Computed values

WC gives Ba3ZnCdSb4 in Cm (remark: doubtful: it includes the strain energy of another functional's geometry) a mixing energy relative to Ba3Zn2Sb4 and Ba3Cd2Sb4 in the C2/m structure of 5.702 meV per atom.